Task: estimate the HSE06 hybrid DFT result for Pt replacing Zn (PtZn) (site 1 of 3) in 6H-zinc sulfide (doped with 4.17% platinum).
Answer: theoretical widest gap near the Fermi level 1.347 eV, theoretical gap between filled and empty levels 0.000 eV and largest spin moment on one atom 0.951 μB
In the lab, undoped ZnS (6H, P63mc) shows a band gap of 3.84 eV.

Task: estimate the DFT (PBEsol) result for the (11-20) surface of MgYPt2Si2 [P-3m1] (10.5 Å film).
Answer: surface energy 1.55 J/m2